DFT results

Compound  Symmetry  Functional  Calculated total gap width in the non-metallic spin channel [eV]
SrV<sub>6</sub>O<sub>11</sub>  No. 194  r2SCAN  3.48
SrPu<sub>3</sub>Br<sub>8</sub>  No. 166  r2SCAN+rVV10  5.13